Computed values

Formula; Symmetry; Functional; Result
SrSi2O5; Cmce; r2SCAN; "elastic tensor component C44 45.6 GPa; elastic tensor component C55 50.7 GPa; elastic tensor component C66 99.9 GPa"
LaYMg2; Fm-3m; r2SCAN; "elastic tensor component C11 52.3 GPa; elastic tensor component C12 30.9 GPa; elastic tensor component C44 37.3 GPa"